Task: estimate the ωB97X-D3(BJ) result for gaseous SbH(NEtMe)2⁻ (doublet, anion of: bis(ethylmethylamido)hydridoantimony) (remark: the ion is at best metastable).
Answer: vibrational zero-point energy 6.113 eV

Q: What does LAK on r2SCAN geometries give for an O atom (bonded to 2 In, 1 Ga and 1 Zn; 3.37 Å from the defect) at an O vacancy (charge +2; the missing O was bonded to 3 In and 1 Zn; nearest metals Zn at 2.0 Å, In at 2.2 Å, In at 2.6 Å, Zn at 2.8 Å and In at 3.2 Å) in amorphous In-Ga-Zn oxide (In:Ga:Zn = 2:1:2) (remark: such values missed their lab check; a learned potential made the glass; the sign means little, as η is near 1)?
A: The ¹⁷O quadrupole coupling constant (C_Q) is -3.30 MHz.

Task: estimate the r2SCAN on HSE06 geometries result for C on N's site next to Mg on B's site in BN in F-43m (charge +1, spin 1/2, about C1 symmetry, nucleus: N with 4 B at 1.55 to 1.57 Å, 2.39 Å from the atom with the most spin) (remark: probably depends on the cell's size; in a test radical the isotropic part was over 25% off the all-electron value).
Answer: isotropic ¹⁴N hfcc 5.20 MHz and axial part b of the ¹⁴N hyperfine interaction (A∥ = a_iso + 2b) 3.31 MHz

Q: What does PBEsol on HSE06 geometries give for Hg_Al in corundum (Al2O3) (charge +1, spin 1, about C3 symmetry, nucleus: Hg with 6 O at 2.06 to 2.17 Å, part of the defect and with the most spin)?
A: The Voronoi spin population of the atom is 0.419 electrons.

Task: estimate the HSE06 on r2SCAN geometries result for an O atom (bonded to 2 In and 2 Zn; 3.35 Å from the defect) at an O vacancy holding one H (charge -1; as H on metal; the missing O was bonded to 1 In and 2 Zn; nearest metals Zn at 1.7 Å, Zn at 1.9 Å, In at 2.1 Å, Zn at 3.3 Å and Zn at 3.5 Å) in amorphous In-Zn-O with In:Zn = 1:1 (remark: such values missed their lab check; a learned potential made the glass; it may ionize in a larger cell; metals trap two of the electrons, and in HSE06 such forms are almost never as stable as charge +1).
Answer: ¹⁷O quadrupole coupling constant (C_Q) -2.68 MHz

Task: estimate the detailed balance with unit sticking on optB88-vdW//rev-vdW-DF2 result for SiH2I2 adsorbed on the (010) surface of ScSi with mixed Sc/Si termination (lattice parameters c < a < b) (remark: the same calculation in rev-vdW-DF2 missed its lab check on binding energies; an adsorbate has partly split; some starts fell apart, so it may be short-lived).
Answer: common logarithm of the desorption rate coefficient k_des in s⁻¹ at 200 °C -19.5, common logarithm of the desorption rate coefficient k_des in s⁻¹ at 300 °C -13.2 and common logarithm of the desorption rate coefficient k_des in s⁻¹ at 400 °C -8.9

Q: What does HSE06 on r2SCAN+rVV10 geometries give for monolayer HfSe2 on a polar monolayer of CuBiP2Se6 (√3×√3 on 1×1 cells, rotated by 30°, the polar layer strained to fit, the polar layer's dipole away from HfSe2, which lies on its side without the Cu) (remark: not checked against measurements)?
A: The ΔEv (HfSe2 edge minus polar-layer edge) is 0.181 eV, the HfSe2 VB edge position relative to E_vac below the polar layer is -5.771 eV, the conduction band discontinuity, Ec(HfSe2) − Ec(polar layer) is -0.795 eV and the HfSe2 CB edge vs. vacuum below the polar layer is -4.474 eV.

Q: What does ωB97M-V/SMD//B3LYP-D4 give for the attack of HF2⁻(aq) that breaks the Zr–O bond of ZrF3-OSi(OH)3 (a cluster representing zirconium silicate) (3 additional explicit water molecules, 1 M etchant, pathway in which the metal first binds the incoming group) (remark: this method missed its lab check; the change with temperature is unreliable; the metal has fewer neighbors than in many solids, so may react far more easily than its film; the metal may hold too few waters; ωB97M-V's barriers on metals are below measured ones; forms with a further bridge, which can be much lower, were left out)?
A: The activation free energy at 80 °C (largest rise from the reactants or any earlier minimum) is 35.4 kJ mol⁻¹ and the log10(k_Eyring/s⁻¹) per bond at 80 °C with 1 mol/L etchant is 7.6.